| crystal | system | functional | remark | Arrhenius E_des for intact molecular desorption at 250 °C [eV] | log10[k_des,mol (s⁻¹)] at 150 °C | log10[k_des,mol (s⁻¹)] at 250 °C | log10[k_des,mol (s⁻¹)] at 350 °C |
|---|---|---|---|---|---|---|---|
| amorphous Si3N4 with 4.3 NH2 and 4.3 NH per 100 Å² of surface | Hf(NO3)4 adsorbed on a full inhibitor layer of acetylacetone (enol) (bound by Hacac + NH2* → C5H7O2* + NH3; 3.4 per nm²), less one molecule per cell,, 1.16 nm² surface unit cell | transition-state theory on ωB97M-V//r2SCAN+rVV10 | not checked against measurements; one patch of a glass that a learned potential made; the slab has a lower form; with estimated vibrations | 1.59 | 1.6 | 5.2 | 7.7 |